{"formula": "Rb2CuCl3", "sg": "Pnma, orthorhombic", "case": "holes", "xc": "HSE06 + spin-orbit coupling", "remark": "The holes are so heavy that they may hop rather than move in bands, which the calculation assumes", "Seebeck coefficient at 900 K and a carrier concentration of 1e+18 cm⁻³ [uV/K]": 850, "Seebeck coefficient at 900 K and a carrier concentration of 1e+19 cm⁻³ [uV/K]": 652, "Seebeck coefficient at 900 K and a carrier concentration of 1e+20 cm⁻³ [uV/K]": 454, "Seebeck coefficient at 900 K and a carrier concentration of 1e+21 cm⁻³ [uV/K]": 256}
{"formula": "Cs2Cu2TiSe4", "sg": "P4_2/mcm, tetragonal", "xc": "r2SCAN+rVV10", "specific isochoric heat capacity c_v at T = 298 K [J/(g K)]": 0.283}
{"formula": "AgIn3P2Te2", "sg": "P-4m2, tetragonal", "case": "absolute temperature 300 K", "xc": "r2SCAN+rVV10", "κ_ph [W/(m·K)]": 1.9, "κ_lat without phonon-isotope scattering [W/(m·K)]": 2.0, "lattice thermal conductivity at a grain size of 100 nm [W/(m·K)]": 1.5, "lattice heat diffusivity [mm²/s]": 1.5, "constant-volume heat capacity [MJ/(m³ K)]": 1.34, "anharmonic phonon linewidth as a percentage of phonon frequency (weighted by heat capacity)": 3.6}
{"formula": "MgMnF4", "sg": "P21/c", "xc": "r2SCAN+U", "computed VBM–CBM gap [eV]": 4.42}
{"formula": "scheelite-type AgTcO4", "sg": "I41/a", "xc": "r2SCAN", "shortest Tc–O distance [Å]": 1.73, "shortest Ag–O distance [Å]": 2.50}
{"formula": "ordered ZnSiAs1.5P0.5", "sg": "C2, monoclinic", "xc": "r2SCAN", "remark": "signs depend on the cell's orientation", "electronic contribution to the Pockels coefficient r61 [pm/V]": -2.22, "electronic contribution to the Pockels coefficient r12 [pm/V]": -2.19, "electronic contribution to the Pockels coefficient r43 [pm/V]": 2.06, "electronic contribution to the Pockels coefficient r32 [pm/V]": 2.05, "electronic contribution to the Pockels coefficient r41 [pm/V]": 1.74, "electronic contribution to the Pockels coefficient r63 [pm/V]": 1.70}
{"formula": "Cs2PdI2Br4", "sg": "I4/mmm, tetragonal", "xc": "r2SCAN+rVV10", "vibrational Helmholtz free energy at 50 K [meV/atom]": 14, "vibrational Helmholtz free energy at 100 K [meV/atom]": 4, "vibrational Helmholtz free energy at 200 K [meV/atom]": -32, "vibrational Helmholtz free energy at 298 K [meV/atom]": -79, "vibrational Helmholtz free energy at 600 K [meV/atom]": -269, "vibrational Helmholtz free energy at 1000 K [meV/atom]": -581}
{"formula": "Na6Be8O11", "sg": "P-1, triclinic", "case": "CB electrons", "xc": "r2SCAN + spin-orbit coupling", "Seebeck coefficient at 600 K and a carrier concentration of 1e+18 cm⁻³ [uV/K]": -515, "Seebeck coefficient at 600 K and a carrier concentration of 1e+19 cm⁻³ [uV/K]": -319, "Seebeck coefficient at 600 K and a carrier concentration of 1e+20 cm⁻³ [uV/K]": -140}
{"formula": "C18H26K2N2O4S4", "sg": "P-1, triclinic", "case": "CB electrons", "xc": "HSE06 + spin-orbit coupling", "Seebeck coefficient at 600 K and a carrier concentration of 1e+18 cm⁻³ [uV/K]": -726, "Seebeck coefficient at 600 K and a carrier concentration of 1e+19 cm⁻³ [uV/K]": -528, "Seebeck coefficient at 600 K and a carrier concentration of 1e+20 cm⁻³ [uV/K]": -328, "Seebeck coefficient at 600 K and a carrier concentration of 1e+21 cm⁻³ [uV/K]": -124}
{"formula": "MnGaAlO4", "sg": "Cmcm, orthorhombic", "case": "absolute temperature 600 K", "xc": "r2SCAN+U", "phonon frequency below which 50% of the heat is carried for a grain size of 100 nm [1/cm]": 102, "phonon frequency below which 90% of the heat is carried for a grain size of 100 nm [1/cm]": 266}
{"formula": "RuAsTe", "sg": "P2_1/c, monoclinic", "case": "CB electrons", "xc": "r2SCAN + spin-orbit coupling", "remark": "The undoped crystal's own electrons and holes change the coefficient by 10 μV/K or more up to 10¹⁸ per cm³ at 900 K, and the second set's often at heavier doping and lower temperature too. Those values hang on the gap, and on giving electrons and holes the same relaxation time. r2SCAN usually makes a gap too narrow. HSE06 gives these bands a gap of 1.60 eV", "maximum power factor divided by relaxation time at 300 K [×10¹⁰ W/(m K² s)]": 15, "maximum power factor divided by relaxation time at 600 K [×10¹⁰ W/(m K² s)]": 39, "maximum power factor divided by relaxation time at 900 K [×10¹⁰ W/(m K² s)]": 54}
{"formula": "Li2NiO3", "sg": "C2/m, monoclinic", "xc": "r2SCAN+U + spin-orbit coupling", "S (undoped, τ ∝ 1/DOS, 900 K) [uV/K]": -435}
{"formula": "Li2AuTl", "sg": "F-43m, cubic", "case": "CB electrons", "xc": "HSE06 + spin-orbit coupling", "Seebeck coefficient at 300 K and a carrier concentration of 1e+18 cm⁻³ [uV/K]": 0, "Seebeck coefficient at 300 K and a carrier concentration of 1e+19 cm⁻³ [uV/K]": 0, "Seebeck coefficient at 300 K and a carrier concentration of 1e+20 cm⁻³ [uV/K]": 0, "Seebeck coefficient at 300 K and a carrier concentration of 1e+21 cm⁻³ [uV/K]": 0}
{"formula": "BaPr2CuO5", "sg": "P4/mbm", "xc": "r2SCAN", "mean force-constant self-term for Ba [N/m]": 79, "mean force-constant self-term for Pr [N/m]": 223, "mean force-constant self-term for Cu [N/m]": 247, "mean force-constant self-term for O [N/m]": 138}
{"formula": "BaCa2V2O8", "sg": "R-3, rhombohedral", "case": "holes", "xc": "r2SCAN + spin-orbit coupling", "remark": "The holes are so heavy that they may hop rather than move in bands, which the calculation assumes", "Seebeck coefficient at 900 K and a carrier concentration of 1e+18 cm⁻³ [uV/K]": 901, "Seebeck coefficient at 900 K and a carrier concentration of 1e+19 cm⁻³ [uV/K]": 702, "Seebeck coefficient at 900 K and a carrier concentration of 1e+20 cm⁻³ [uV/K]": 504, "Seebeck coefficient at 900 K and a carrier concentration of 1e+21 cm⁻³ [uV/K]": 305}
{"formula": "B1 ScN", "case": "holes", "xc": "HSE06 + spin-orbit coupling", "Seebeck coefficient at 900 K and a carrier concentration of 1e+18 cm⁻³ [uV/K]": 472, "Seebeck coefficient at 900 K and a carrier concentration of 1e+19 cm⁻³ [uV/K]": 438, "Seebeck coefficient at 900 K and a carrier concentration of 1e+20 cm⁻³ [uV/K]": 248, "Seebeck coefficient at 900 K and a carrier concentration of 1e+21 cm⁻³ [uV/K]": 92}
{"formula": "ordered Mg0.25Hg0.5Cd0.25Te", "sg": "I-42m, tetragonal", "xc": "r2SCAN + spin-orbit coupling", "remark": "The undoped crystal's own electrons and holes change the coefficient by 10 μV/K or more up to 10¹⁸ per cm³ at 600 K and up to 10¹⁹ at 900 K, and the second set's often at heavier doping and lower temperature too. Those values, of which some even have their sign reversed, hang on the gap, and on giving electrons and holes the same relaxation time. r2SCAN usually makes a gap too narrow. HSE06 gives these bands a gap of 0.85 eV", "n_i(300 K) [per cm³]": 1.3e+14, "n_i(600 K) [per cm³]": 6.2e+16, "n_i(900 K) [per cm³]": 6.6e+17}
{"formula": "ScAgGe", "sg": "P-62m, hexagonal", "xc": "r2SCAN", "remark": "may be too low, without LO-TO splitting", "maximum phonon frequency [1/cm]": 237}
{"formula": "TaRhGe", "sg": "Pnma", "case": "electrons", "xc": "HSE06 + spin-orbit coupling", "Seebeck coefficient at 300 K and a carrier concentration of 1e+18 cm⁻³ [uV/K]": 15, "Seebeck coefficient at 300 K and a carrier concentration of 1e+19 cm⁻³ [uV/K]": 15, "Seebeck coefficient at 300 K and a carrier concentration of 1e+20 cm⁻³ [uV/K]": 10, "Seebeck coefficient at 300 K and a carrier concentration of 1e+21 cm⁻³ [uV/K]": -17}
{"formula": "Sr3BiRhO6", "sg": "R-3c, rhombohedral", "case": "absolute temperature 600 K", "xc": "r2SCAN", "phonon frequency below which 50% of the heat is carried for a grain size of 100 nm [1/cm]": 61, "phonon frequency below which 90% of the heat is carried for a grain size of 100 nm [1/cm]": 230}
{"formula": "SrIn2P2", "sg": "P63/mmc", "xc": "r2SCAN and r2SCAN+rVV10", "highest longitudinal-optic (LO) polar mode frequency [1/cm]": 320}
{"formula": "antiperovskite Mn3ZnN", "sg": "Pm-3m, cubic", "xc": "r2SCAN", "Mn RMS displacement per axis at 0 K [Å]": 0.042, "Zn RMS displacement per axis at 0 K [Å]": 0.043, "N RMS displacement per axis at 0 K [Å]": 0.050}
{"formula": "ordered Sn0.875Ge0.125O2", "sg": "Immm, orthorhombic", "xc": "r2SCAN", "maximum phonon frequency [1/cm]": 791, "phonon band center [1/cm]": 391, "θ_D (from mean phonon frequency) [K]": 750, "maximum phonon gap [1/cm]": 48, "ZPVE [meV/atom]": 72.7, "specific isochoric heat capacity c_v at T = 298 K [J/(g K)]": 0.378}
{"formula": "K6Si2O7", "sg": "P21/c", "xc": "r2SCAN", "remark": "without LO-TO splitting", "highest phonon wavenumber at q = 0 (without LO–TO splitting) [1/cm]": 969}